amorphous In-Zn oxide (In:Zn = 1:2), Zn atom (bonded to 4 O; 3.32 Å from the defect) at interstitial H (charge -1; as a hydroxyl; nearest metals Zn at 2.7 Å, In at 2.7 Å, Zn at 2.8 Å, Zn at 3.1 Å and Zn at 3.1 Å) by r2SCAN (remark: such values missed their lab check; a learned potential made the glass; it may ionize in a larger cell; metals trap two of the electrons, and in HSE06 such forms are almost never as stable as charge +1; includes a lasting rearrangement of the glass; the sign means little, as η is near 1) => ⁶⁷Zn C_Q -10.4 MHz, quadrupole asymmetry parameter η 0.94
low quartz (SiO2), complex formed by Ge substituting for Si and an interstitial Cu atom, charge +2, spin 1/2, about C1 symmetry, nucleus: Si with 4 O at 1.57 to 1.69 Å, 2.75 Å from the atom with the most spin by HSE06 => spin density integrated over the atom's Voronoi cell -0.001 electrons, d-projected spin magnetization within the atom's PAW sphere -0.001 electrons
CH3CHCHC(CH3)O* on Al/Cu-terminated η2-CuAl(001), Miller indices in the b < c < a setting by rev-vdW-DF2 (remark: this method missed its lab check on binding energies) => Gibbs free energy change on adsorption (harmonic) at 200 °C and 10 Pa -1.37 eV, Gibbs free energy change on adsorption (harmonic) at 300 °C and 10 Pa -1.07 eV, Gibbs free energy change on adsorption (harmonic) at 400 °C and 10 Pa -0.77 eV
the aqueous cleavage of the Ga-O bond of Ga(OH)2(H2O)-OGa(OH)2(H2O) (a cluster model of Ga2O3) by oxalic acid, 3 further explicit waters, etchant at 1 mol/L, a path on which the metal first binds the new group by ωB97M-V/SMD//B3LYP-D4 (remark: this method missed its lab check; includes the metal's uptake of water; the metal may hold too few waters; forms with a further bridge, which can be much lower, were left out) => ΔG of the reactant complex vs. separated reactants (25 °C) -26.3 kJ/mol, Gibbs free energy of the first transition state (Ga-O bond formation) relative to the separated reactants at 25 °C -19.4 kJ/mol, ΔG for forming the first intermediate, with the bond unbroken and a new non-water ligand on the metal, from the separate reactants at 25 °C -45.5 kJ/mol, product-complex free energy at 25 °C, referenced to the free reactants -69.9 kJ/mol
gaseous SiFClBrI, name: bromochlorofluoroiodosilane by binary-encounter-Bethe (BEB) theory on G0W0 levels//ωB97X-D3(BJ) (remark: not checked against measurements) => rate coefficient for ionization by electron impact (Maxwell–Boltzmann distribution, k_BT_e = 2 eV) 4e-16 m³/s, rate coefficient for ionization by electron impact (Maxwell–Boltzmann distribution, k_BT_e = 3 eV) 3.5e-15 m³/s, rate coefficient for ionization by electron impact (Maxwell–Boltzmann distribution, k_BT_e = 5 eV) 2.3e-14 m³/s, rate coefficient for ionization by electron impact (Maxwell–Boltzmann distribution, k_BT_e = 10 eV) 1.2e-13 m³/s
hydrogen interstitial defect in amorphous In-Al-Zn oxide of metal composition In:Al:Zn = 3:1:2, average over sites by DD-PBE0 (remark: a learned potential made the glass; not checked against measurements) => charge transition level ε(+1/-1) below the CBM with the -1 state restricted to the hydride -0.52 eV
cubic ordered Mg0.75Cd0.25Te [P-43m], Zn substituting for Cd, ordered compound, μi set to the pure elements by r2SCAN+rVV10 with HSE06 band edges (remark: not checked against measurements) => defect formation energy E^f for a mid-gap Fermi level 0.08 eV, most stable charge state with the Fermi level at midgap 0.00 e
adsorbed AlClI2 on Al-terminated Ni2Al3(10-11) by RPBE//rev-vdW-DF2 (remark: the same calculation in rev-vdW-DF2 missed its lab check on binding energies) => Gibbs free energy change on adsorption (harmonic) at 200 °C and 10 Pa -0.62 eV, Gibbs free energy change on adsorption (harmonic) at 300 °C and 10 Pa -0.35 eV, Gibbs free energy change on adsorption (harmonic) at 400 °C and 10 Pa -0.09 eV